{"compound": "BaCaPt₂N₂", "space_group": "P4̄m2, no. 115", "method": "PET-MAD-S 1.6 (machine-learned potential)", "shear modulus (Hill average) [GPa]": 42.51, "Young's modulus (Hill average) [GPa]": 112.6, "elastic constant C11 [GPa]": 284.8, "elastic constant C12 [GPa]": 83.04, "elastic constant C13 [GPa]": 53.50, "elastic constant C33 [GPa]": 115.8}
{"compound": "Y₂Au₂In", "space_group": "Cmmm, no. 65", "method": "PET-MAD-S 1.6 (machine-learned potential)", "shear modulus (Hill average) [GPa]": 37.07, "Young's modulus (Hill average) [GPa]": 95.82, "Poisson's ratio (Hill average)": 0.292, "longitudinal speed of sound in a polycrystal [km/s]": 3.621, "transverse speed of sound in a polycrystal [km/s]": 1.961, "elastic Debye temperature [K]": 227.0}
{"compound": "half-Heusler ZrRhSb", "method": "r²SCAN", "shear modulus (Hill average) [GPa]": 69.08, "Young's modulus (Hill average) [GPa]": 179.4, "elastic constant C11 [GPa]": 236.8, "elastic constant C12 [GPa]": 104.4, "elastic constant C44 [GPa]": 71.08}
{"compound": "Li₂CdGeSe₂Te₂", "space_group": "C2, no. 5", "method": "SevenNet-l3i5 (machine-learned potential)", "shear modulus (Hill average) [GPa]": 10.50, "Young's modulus (Hill average) [GPa]": 27.95, "Poisson's ratio (Hill average)": 0.331, "longitudinal speed of sound in a polycrystal [km/s]": 3.050, "transverse speed of sound in a polycrystal [km/s]": 1.534, "elastic Debye temperature [K]": 167.7}